crystal, space group, system, method, remark, result
half-Heusler DyPtBi, -, "(110) facet, film thickness 4.7 Å", DFT (PBEsol), -, electron work function 3.59 eV
Ni₂Al₅, R-3m, "(11-20) facet, film thickness 4.2 Å", revPBE, doubtful: it includes the strain energy of another functional's geometry, specific surface energy 1.38 J m-2
GeSiAs₂O, Cc, -, DFT (PBEsol), -, Debye temperature from elastic wave velocities 288.6 K
MnSnO₄, P2/m, "neutral Mn vacancy defect (Vac_Mn), vs. pure elements, 24 atoms/cell", BLYP, doubtful: it includes the strain energy of another functional's geometry, E_f 9.26 eV
Zr₂Si, I4/mcm, "Hf at the Zr position (Hf_Zr), 1 of 16 replaced", DFT (PBEsol), -, "near-Fermi-level density of states (DOS, window half-width ≈ 0.4 eV) 0.564 states/eV per atom"
Ti2HfCN2, P-3m1, "Bi substituting for Ti, 1 in 8", WC, doubtful: it includes the strain energy of another functional's geometry, substitution energy 8.46 eV
Cs₂PdI₂F₄, C2/m, "(100) facet, film thickness 8.8 Å", DFT (PBE), -, electron affinity (EA) 4.93 eV
SrCdSnH₂, P3m1, "(11-20) facet, film thickness 9.5 Å", PET-OMat-S (machine-learned potential), -, specific surface energy 0.39 J m-2
PtNiCu₂, C2/m, -, PET-OMat-S (machine-learned potential), -, E_f -0.10 eV atom⁻¹
PbSi3C3Sn, R3m, "sheet, 1 layer", r²SCAN+rVV10, -, "near-Fermi-level density of states (DOS, window half-width ≈ 0.2 eV) 0.211 states/eV per atom"
In₅AlN₂Sb₄, Pm, "neutral interstitial Cu atom (Cuᵢ), cell size N_atoms = 24", DFT (PBE), -, "near-Fermi-level density of states (DOS, window half-width ≈ 0.4 eV) 0.219 states/eV per atom"
SnBiSbTe₄, -, "neutral Sb vacancy defect (Vac_Sb) in a sheet, cell size N_atoms = 28", DFT (PBE), doubtful, electron work function 5.08 eV